Task: estimate the rev-vdW-DF2 result for CH3CH2I adsorbed on a (0001) ruthenium surface already carrying 2.5 acetylacetonate groups per square nanometer (1.59 nm² cell, acac: acetylacetonate).
Answer: shortest I–Ru bond length between adsorbate and surface 2.69 Å, adsorbate C–H bond length 1.10 Å, C–C bond length in the adsorbate 1.50 Å and adsorbate C–I bond length 2.28 Å